TaMoB2 [Amm2, #38] / optB88-vdW / ΔHf -0.6 eV atom⁻¹
TiTaWGa [F-43m, #216] / PBEsol (remark: doubtful) / ⟨vF⟩ 2.098 10⁵ m/s
LiGeNO [R3m, #160] / r²SCAN / lattice parameter a 3.068 Å / cell parameter along the c axis 15.72 Å / density 4.260 g/cm^3 / average nearest-neighbor distance 1.816 Å
AuAg [P4/nmm, #129] / r²SCAN / ΔHf 0.0 eV atom⁻¹ [lab value: Ag0.5Au0.5 (alloy, Fm-3m): formation enthalpy = -0.95 kcal/mol (solid solution)]
Ti3Ir2Ga3 [P-62m, #189] / r²SCAN / volume per atom 16 Å^3/atom
Sn6SSe3Te2 [Pmm2, #25] / SOGGA / ΔHf -0.4 eV atom⁻¹
ScZrRuRh [P4mm] / MACE-MPA-0 (machine-learned potential) (remark: without LO-TO splitting) / highest optical phonon frequency at Γ 269 1/cm
ZnS [P3m1, #156], shear strain of +1.8% between the [0001] and [1-100] directions / r²SCAN / static k value 8 [lab value: unstrained ZnS (phase not stated): static permittivity = 8.37 (single crystal)]